Sr2Y2O5 [C2/m]
functional: MACE-MPA-0 (machine-learned potential)
B_0: 105 GPa

orthorhombic ScSbO4 [Cmmm]
functional: PBEsol
B_0: 186 GPa

tetragonal Zr2AlSb3 [P-4m2]
functional: PBEsol
B_0: 101 GPa

hexagonal Zr2In [P63/mmc]
functional: HSE06
B_0: 106 GPa